Computed values

crystal	space group	measured	functional	ΔE$_{f}$ [eV atom⁻¹]
nitratine (nitrate of soda)	#167	formation enthalpy = -466.68 kJ/mol (298 K)	r2SCAN+rVV10	-1.05
orthorhombic Sr$_{2}$EuCu$_{3}$O$_{7}$	#47	-	r²SCAN	-1.95